Simulation summary

NaTlReCl6 (space group P-31c) | r2SCAN+rVV10 | main component Vzz of the EFG tensor at Na 0.39 ×10²¹ V/m² | EFG asymmetry (Na) 0.01 | magnitude of e²qQ/h at the Na site 0.970 MHz | highest ν_NQR(Na) 0.485 MHz | main component Vzz of the EFG tensor at Tl -1.82 ×10²¹ V/m² | EFG asymmetry (Tl) 0.07
Ra2InRuO6 (space group Fm-3m) | r²SCAN | main component Vzz of the EFG tensor at Ru 0.028 ×10²¹ V/m² | EFG asymmetry (Ru) 0.00 | magnitude of e²qQ/h at the Ru site 0.309 MHz | highest ν_NQR(Ru) 0.093 MHz | main component Vzz of the EFG tensor at O 10.5 ×10²¹ V/m² | EFG asymmetry (O) 0.00
ScHfAl6 (space group P4/mmm) | r²SCAN | main component Vzz of the EFG tensor at Sc 0.79 ×10²¹ V/m² | EFG asymmetry (Sc) 0.00 | magnitude of e²qQ/h at the Sc site 4.18 MHz | highest ν_NQR(Sc) 0.896 MHz | main component Vzz of the EFG tensor at Hf -3.81 ×10²¹ V/m² | EFG asymmetry (Hf) 0.00
LaNi2 (space group I41/amd) | r²SCAN | main component Vzz of the EFG tensor at La 5.30 ×10²¹ V/m² | EFG asymmetry (La) 0.00 | magnitude of e²qQ/h at the La site 26.4 MHz | highest ν_NQR(La) 5.66 MHz | main component Vzz of the EFG tensor at Ni 1.21 ×10²¹ V/m² | EFG asymmetry (Ni) 0.09
Ti2PtAs2 (space group P63/mmc) | r²SCAN | main component Vzz of the EFG tensor at Ti -0.56 ×10²¹ V/m² | EFG asymmetry (Ti) 0.00 | magnitude of e²qQ/h at the Ti site 3.37 MHz | highest ν_NQR(Ti) 0.722 MHz
Ag4Sb (space group I4/m) | r²SCAN | main component Vzz of the EFG tensor at Ag 1.11 ×10²¹ V/m² | EFG asymmetry (Ag) 0.42 | main component Vzz of the EFG tensor at Sb -3.59 ×10²¹ V/m² | EFG asymmetry (Sb) 0.00 | magnitude of e²qQ/h at the Sb site 47.1 MHz | highest ν_NQR(Sb) 14.1 MHz
RbSb(CO3)2 (space group C2/c) | r²SCAN | main component Vzz of the EFG tensor at Rb -4.64 ×10²¹ V/m² | EFG asymmetry (Rb) 0.06 | magnitude of e²qQ/h at the Rb site 15.0 MHz | highest ν_NQR(Rb) 7.49 MHz | main component Vzz of the EFG tensor at Sb -29.6 ×10²¹ V/m² | EFG asymmetry (Sb) 0.51
Y2O2S (space group P63/mmc) | r²SCAN | main component Vzz of the EFG tensor at S 1.86 ×10²¹ V/m² | EFG asymmetry (S) 0.00 | magnitude of e²qQ/h at the S site 3.12 MHz | highest ν_NQR(S) 1.56 MHz
Nb5Pt4Zn (space group P4/mmm) | r²SCAN | main component Vzz of the EFG tensor at Zn -3.81 ×10²¹ V/m² | EFG asymmetry (Zn) 0.00 | magnitude of e²qQ/h at the Zn site 11.2 MHz | highest ν_NQR(Zn) 3.37 MHz
La2FeGeO6 (space group P-1) | r2SCAN+U | main component Vzz of the EFG tensor at Ge 1.51 ×10²¹ V/m² | EFG asymmetry (Ge) 0.37 | magnitude of e²qQ/h at the Ge site 7.14 MHz | highest ν_NQR(Ge) 1.18 MHz
MgRhAl11 (space group C2/m) | r²SCAN | main component Vzz of the EFG tensor at Mg -0.63 ×10²¹ V/m² | EFG asymmetry (Mg) 0.44 | magnitude of e²qQ/h at the Mg site 3.04 MHz | highest ν_NQR(Mg) 0.879 MHz | main component Vzz of the EFG tensor at Rh -0.71 ×10²¹ V/m² | EFG asymmetry (Rh) 0.96
Sr3SiCl2 (space group Immm) | r2SCAN+rVV10 | main component Vzz of the EFG tensor at Si -1.41 ×10²¹ V/m² | EFG asymmetry (Si) 0.47 | main component Vzz of the EFG tensor at Cl 1.22 ×10²¹ V/m² | EFG asymmetry (Cl) 0.39 | magnitude of e²qQ/h at the Cl site 2.41 MHz | highest ν_NQR(Cl) 1.24 MHz
Sc2Ti2BiSb (space group I4mm) | r²SCAN | main component Vzz of the EFG tensor at Ti -3.33 ×10²¹ V/m² | EFG asymmetry (Ti) 0.25 | magnitude of e²qQ/h at the Ti site 19.9 MHz | highest ν_NQR(Ti) 4.23 MHz | main component Vzz of the EFG tensor at Bi 5.56 ×10²¹ V/m² | EFG asymmetry (Bi) 0.52
V6MnFe (space group I4/mmm) | r²SCAN | main component Vzz of the EFG tensor at Mn -3.41 ×10²¹ V/m² | EFG asymmetry (Mn) 0.00 | magnitude of e²qQ/h at the Mn site 27.2 MHz | highest ν_NQR(Mn) 8.17 MHz | main component Vzz of the EFG tensor at Fe -2.10 ×10²¹ V/m² | EFG asymmetry (Fe) 0.00
HgAlTeI (space group P3m1) | r2SCAN+rVV10 | main component Vzz of the EFG tensor at I 57.4 ×10²¹ V/m² | EFG asymmetry (I) 0.00 | magnitude of e²qQ/h at the I site 954 MHz | highest ν_NQR(I) 286 MHz
Cs3Sb2I6Br3 (space group P-3m1) | r2SCAN+rVV10 | main component Vzz of the EFG tensor at Sb -3.50 ×10²¹ V/m² | EFG asymmetry (Sb) 0.00 | magnitude of e²qQ/h at the Sb site 46.0 MHz | highest ν_NQR(Sb) 13.8 MHz | main component Vzz of the EFG tensor at I 51.2 ×10²¹ V/m² | EFG asymmetry (I) 0.01
Rb3MoBr6 (space group P21/c) | r2SCAN+U+rVV10 | main component Vzz of the EFG tensor at Mo 1.00 ×10²¹ V/m² | EFG asymmetry (Mo) 0.37 | magnitude of e²qQ/h at the Mo site 0.531 MHz | highest ν_NQR(Mo) 0.155 MHz
Pd15In4Bi (space group P4/mmm) | r²SCAN | main component Vzz of the EFG tensor at Bi 3.78 ×10²¹ V/m² | EFG asymmetry (Bi) 0.00 | magnitude of e²qQ/h at the Bi site 38.6 MHz | highest ν_NQR(Bi) 6.43 MHz
KPb2UBr8 (space group P2/m) | r2SCAN+U | main component Vzz of the EFG tensor at K 0.45 ×10²¹ V/m² | EFG asymmetry (K) 0.89 | magnitude of e²qQ/h at the K site 0.656 MHz | highest ν_NQR(K) 0.368 MHz | main component Vzz of the EFG tensor at Pb -7.89 ×10²¹ V/m² | EFG asymmetry (Pb) 0.37
Na4Sc3TcO8 (space group R-3m) | r²SCAN | main component Vzz of the EFG tensor at Sc 2.12 ×10²¹ V/m² | EFG asymmetry (Sc) 0.67 | magnitude of e²qQ/h at the Sc site 11.3 MHz | highest ν_NQR(Sc) 2.30 MHz | main component Vzz of the EFG tensor at Tc 17.1 ×10²¹ V/m² | EFG asymmetry (Tc) 0.34
Ca2Au4Zn3Ge (space group P-4m2) | r²SCAN | main component Vzz of the EFG tensor at Ca 0.90 ×10²¹ V/m² | EFG asymmetry (Ca) 0.65 | magnitude of e²qQ/h at the Ca site 0.889 MHz | highest ν_NQR(Ca) 0.182 MHz | main component Vzz of the EFG tensor at Ge -3.39 ×10²¹ V/m² | EFG asymmetry (Ge) 0.00
Ni3PdCu (space group C2/m) | r²SCAN | main component Vzz of the EFG tensor at Pd 1.12 ×10²¹ V/m² | EFG asymmetry (Pd) 0.80 | magnitude of e²qQ/h at the Pd site 17.9 MHz | highest ν_NQR(Pd) 4.90 MHz | main component Vzz of the EFG tensor at Cu 0.54 ×10²¹ V/m² | EFG asymmetry (Cu) 0.64
NaLiMgO2 (space group P3m1) | r²SCAN | main component Vzz of the EFG tensor at Na -0.52 ×10²¹ V/m² | EFG asymmetry (Na) 0.00 | magnitude of e²qQ/h at the Na site 1.31 MHz | highest ν_NQR(Na) 0.657 MHz | main component Vzz of the EFG tensor at Li 0.47 ×10²¹ V/m² | EFG asymmetry (Li) 0.00
YbYV2O8 (space group I-4m2) | r²SCAN | main component Vzz of the EFG tensor at Y 4.88 ×10²¹ V/m² | EFG asymmetry (Y) 0.01
NaSnSbTe3 (space group P3m1) | r2SCAN+rVV10 | main component Vzz of the EFG tensor at Na -0.121 ×10²¹ V/m² | EFG asymmetry (Na) 0.00 | magnitude of e²qQ/h at the Na site 0.303 MHz | highest ν_NQR(Na) 0.152 MHz | main component Vzz of the EFG tensor at Sn -1.49 ×10²¹ V/m² | EFG asymmetry (Sn) 0.00
ScMgGe (space group P-62m) | r²SCAN | main component Vzz of the EFG tensor at Sc 0.71 ×10²¹ V/m² | EFG asymmetry (Sc) 0.16 | magnitude of e²qQ/h at the Sc site 3.80 MHz | highest ν_NQR(Sc) 0.811 MHz | main component Vzz of the EFG tensor at Mg 0.48 ×10²¹ V/m² | EFG asymmetry (Mg) 0.65
Ag12ZnAl6 (space group R-3) | r²SCAN | main component Vzz of the EFG tensor at Zn -0.88 ×10²¹ V/m² | EFG asymmetry (Zn) 0.00 | magnitude of e²qQ/h at the Zn site 2.60 MHz | highest ν_NQR(Zn) 0.779 MHz | main component Vzz of the EFG tensor at Al -0.31 ×10²¹ V/m² | EFG asymmetry (Al) 0.92
Sr2Zn3In4Al (space group P-4m2) | r²SCAN | main component Vzz of the EFG tensor at Sr 2.25 ×10²¹ V/m² | EFG asymmetry (Sr) 0.24 | magnitude of e²qQ/h at the Sr site 16.6 MHz | highest ν_NQR(Sr) 2.75 MHz | main component Vzz of the EFG tensor at Al -1.52 ×10²¹ V/m² | EFG asymmetry (Al) 0.00
Cs2WBr2Cl4 (space group I4/mmm) | r2SCAN+U+rVV10 | main component Vzz of the EFG tensor at Br 27.9 ×10²¹ V/m² | EFG asymmetry (Br) 0.00 | magnitude of e²qQ/h at the Br site 209 MHz | highest ν_NQR(Br) 104 MHz | main component Vzz of the EFG tensor at Cl 11.5 ×10²¹ V/m² | EFG asymmetry (Cl) 0.50
K3Cu3Ta2S8 (space group C2/c) | r2SCAN+rVV10 | main component Vzz of the EFG tensor at Ta -10.7 ×10²¹ V/m² | EFG asymmetry (Ta) 0.95 | magnitude of e²qQ/h at the Ta site 824 MHz | highest ν_NQR(Ta) 159 MHz
MgIrGe (space group P4/nmm) | r²SCAN | main component Vzz of the EFG tensor at Mg -1.49 ×10²¹ V/m² | EFG asymmetry (Mg) 0.00 | magnitude of e²qQ/h at the Mg site 7.18 MHz | highest ν_NQR(Mg) 2.15 MHz | main component Vzz of the EFG tensor at Ge -6.78 ×10²¹ V/m² | EFG asymmetry (Ge) 0.00
OsSbSe (space group P21/c) | r²SCAN | main component Vzz of the EFG tensor at Sb 41.2 ×10²¹ V/m² | EFG asymmetry (Sb) 0.17 | magnitude of e²qQ/h at the Sb site 541 MHz | highest ν_NQR(Sb) 161 MHz | main component Vzz of the EFG tensor at Se 6.13 ×10²¹ V/m² | EFG asymmetry (Se) 0.86